trigonal InGa2N2As [#156], neutral N vacancy (V(N)) (next to 4 Ga), 48-atom host supercell | N12-SX | calculated highest occupied to lowest unoccupied eigenvalue gap: 0.000 eV
KMoPO5Cl [P4/nmm] | HISS | calculated highest occupied to lowest unoccupied eigenvalue gap: 3.653 eV
In6NP3As2 [Cm], neutral P vacancy (site 2 of 3), 36-atom cell | r2SCAN+D3(BJ)-ATM | calculated highest occupied to lowest unoccupied eigenvalue gap: 0.000 eV
rhombohedral In3Ga3Al2As8 [#160], neutral antisite In on the Ga sublattice (In(Ga)) (site 1 of 3), 64-atom host supercell | PBEsol | calculated highest occupied to lowest unoccupied eigenvalue gap: 0.000 eV
monoclinic Hf3TiO8 [#6], P on the O site (P(O)) (site 4 of 8), 1 out of 32 | r2SCAN+D3(BJ) | calculated highest occupied to lowest unoccupied eigenvalue gap: 0.465 eV
cubic Mn2CoAl [#216], Ag on the Mn site (Ag(Mn)) (next to 4 Al and 4 Mn), 25% Ag-doped | PBEsol (remark: doubtful: the moment doesn't fit the electron count, so bands are partly filled on this k-mesh) | calculated highest occupied to lowest unoccupied eigenvalue gap: 0.000 eV
monoclinic In3N2P [#9], neutral interstitial O atom (O(i)), 36-atom host supercell | PBEsol | calculated highest occupied to lowest unoccupied eigenvalue gap: 0.000 eV
monoclinic Mg2GeSiO6 [#14], neutral Si vacancy (V(Si)), 40-atom host supercell | DD-RSH-CAM | calculated highest occupied to lowest unoccupied eigenvalue gap: 3.614 eV | total magnetization of the cell: 4 μ_B | max. atomic spin moment m_s: 0.779 μ_B
tetragonal NdSeF [#129], neutral Nd vacancy (V(Nd)), 24-atom host supercell | PBEsol | calculated highest occupied to lowest unoccupied eigenvalue gap: 0.000 eV
trigonal La3FeAl2O9 [#164], neutral La vacancy (V(La)) (site 1 of 2), 45-atom host supercell | PBE0 | calculated highest occupied to lowest unoccupied eigenvalue gap: 3.347 eV | total magnetization of the cell: 6 μ_B | max. atomic spin moment m_s: 1.877 μ_B
triclinic Mn2CuAs2O8 [#2], neutral O vacancy (V(O)) (site 4 of 4), 26-atom host supercell | HSE06 | calculated highest occupied to lowest unoccupied eigenvalue gap: 2.468 eV | total magnetization of the cell: 22 μ_B | max. atomic spin moment m_s: 4.603 μ_B
Ba2ZrTiN4 [P4mm], C substituting for N (next to 1 Zr), 1 in 16 | WC | calculated highest occupied to lowest unoccupied eigenvalue gap: 0.000 eV
trigonal Hf3TiSe8 [#164] | LDA | calculated highest occupied to lowest unoccupied eigenvalue gap: 0.038 eV
cinnabar-type HgSe, Re on the Hg site (Re(Hg)), 1 out of 12 | HSE06 (remark: doubtful: the run may have ended in a false, metastable or unconverged electronic or spin state) | calculated highest occupied to lowest unoccupied eigenvalue gap: 0.000 eV
monoclinic In3GaAs4 [#8] | r2SCAN+rVV10 | calculated highest occupied to lowest unoccupied eigenvalue gap: 0.020 eV
monoclinic In7GaSe6S2 [#6] | rVV10 | calculated highest occupied to lowest unoccupied eigenvalue gap: 0.104 eV
triclinic In6AlAs5Sb2 [#1], neutral In interstitial (In(i)), 28-atom host supercell | HSE06 | calculated highest occupied to lowest unoccupied eigenvalue gap: 0.000 eV
monoclinic SrBi2O4 [#12], Zr on the Bi site (Zr(Bi)) (site 2 of 2), 1 out of 8 | DD-r2SCANH | calculated highest occupied to lowest unoccupied eigenvalue gap: 2.149 eV | total magnetization of the cell: 1 μ_B
cubic PdTe2 [#205], S on the Te site (S(Te)), 1 out of 16 | r²SCAN | calculated highest occupied to lowest unoccupied eigenvalue gap: 0.000 eV
tetragonal Ga3Al2As2Sb3 [#119], Zn on the Ga site (Zn(Ga)) (next to 4 Sb), 1 out of 9 | PBEsol | calculated highest occupied to lowest unoccupied eigenvalue gap: 0.000 eV
SiGe [P-6m2], As substituting for Ge (site 1 of 3), 1 in 24 | r²SCAN (remark: doubtful: the moment doesn't fit the electron count, so bands are partly filled on this k-mesh) | calculated highest occupied to lowest unoccupied eigenvalue gap: 0.000 eV
Bi3Te2S [P-3m1] | HSE06+D3(BJ) | calculated highest occupied to lowest unoccupied eigenvalue gap: 0.038 eV
monoclinic MgMnCo3O8 [#5] | PBEsol0 | calculated highest occupied to lowest unoccupied eigenvalue gap: 2.873 eV | max. atomic spin moment m_s: 2.989 μ_B
β-GaSe, Bi on the Se site (Bi(Se)), 1 out of 16 | HSE06+D3(BJ) | calculated highest occupied to lowest unoccupied eigenvalue gap: 0.000 eV
orthorhombic In7AlAs8 [#25], neutral antisite As on the In sublattice (As(In)) (site 3 of 5), 32-atom host supercell | HSE06 | calculated highest occupied to lowest unoccupied eigenvalue gap: 0.000 eV
rock-salt ZnO, Rh on the Zn site (Rh(Zn)), 1 out of 16 | WC | calculated highest occupied to lowest unoccupied eigenvalue gap: 0.000 eV
Cd3Ga2HfO8 [Cm], neutral O vacancy (site 2 of 8), 28-atom cell | GW (G0W0@r2SCAN) | calculated highest occupied to lowest unoccupied eigenvalue gap: 1.177 eV
triclinic Mo3S3Se2Te [#1], neutral Mo vacancy (V(Mo)) (next to 2 S, 2 Se and 2 Te), 36-atom host supercell | HSE06+D3(BJ) | calculated highest occupied to lowest unoccupied eigenvalue gap: 0.365 eV | total magnetization of the cell: 2 μ_B | max. atomic spin moment m_s: 0.366 μ_B
CuAu-type CuInS2 | SOGGA | calculated highest occupied to lowest unoccupied eigenvalue gap: 0.031 eV
hexagonal WMo3S4Te4 [#187], neutral antisite S on the Te sublattice (S(Te)) (site 2 of 2), 48-atom host supercell | HSE06 | calculated highest occupied to lowest unoccupied eigenvalue gap: 0.000 eV
orthorhombic SrHfO3 [#63], Ru on the Sr site (Ru(Sr)) (4-fold site), 1 out of 8 | HSE06 | calculated highest occupied to lowest unoccupied eigenvalue gap: 2.800 eV | total magnetization of the cell: 4 μ_B | max. atomic spin moment m_s: 2.800 μ_B
cubic CuBC4N4 [#215], Bi on the C site (Bi(C)), 1 out of 16 | HISS (remark: doubtful: the run may have ended in a false, metastable or unconverged electronic or spin state) | calculated highest occupied to lowest unoccupied eigenvalue gap: 0.000 eV | total magnetization of the cell: 0.000 μ_B | max. atomic spin moment m_s: 0.698 μ_B